Simulation summary

Compound & Symmetry & Functional & Average volume per atom [Å³/atom] \\
\hline
Ta2BC & Cmcm & DFT-r2SCAN & 11.3 \\